Computed values

DFT (r2SCAN) run on ordered Cd0.4Zn0.6Se0.6Te0.4 (R3m), +0.5% (11-20) biaxial strain (remark: without LO-TO splitting) finished: highest phonon wavenumber at q = 0 (without LO–TO splitting) = 228 1/cm
DFT (r2SCAN) run on ordered Ba0.5Sr0.5Bi5 (C2/m), shear strain of +4.5% between the [010] and [100] directions (remark: doubtful: it relaxed to a cell whose proportions differ from the given one's by over 8%) finished: lowest ω_opt(Γ) (< 0 if imaginary) = 21.11 1/cm
hybrid DFT (HSE06) run on In2S3 (C2/m), +3% biaxial strain in the (001) plane finished: calculated lowest direct band-gap energy E_dir = 1.859 eV; vs measured: unstrained In2S3 (β, I41/amd): smallest direct gap = 2.0 eV (300 K, optical)
SCAN run on Cs2Ca2SbBi (P4mm) finished: volume = 44.5 Å³ per atom
DFT (r2SCAN) run on ScNiGe (P-62m) finished: ΔEf = -0.81 eV atom⁻¹
DFT (PBEsol) run on Cs3SeO4F (P-43m), same cell size and shape as Cs3TeO4F (remark: doubtful: two programs disagree under PBEsol; without LO-TO splitting) finished: highest phonon wavenumber at q = 0 (without LO–TO splitting) = 806 1/cm
MACE-MPA-0 (machine-learned potential) run on Zr2Fe2Sn (Cmmm) finished: lowest ω_opt(Γ) (< 0 if imaginary) = 85.18 1/cm
PBEsol+U run on TiGeO4 (I-4m2), -3.6% (110) biaxial strain finished: volume = 10.7 Å³ per atom